hybrid DFT (HSE06) predicts that Pd hopping between interstitial positions in silicon carbide (F-43m, no. 216) (3C, q=0) has a barrier to long-range migration in three dimensions of 1.93 eV.